{"compound": "ZnBeSe2", "space_group": "P3m1, No. 156", "method": "DFT-PBEsol", "lowest zone-center optical phonon frequency (negative if imaginary) [cm-1]": 70.97}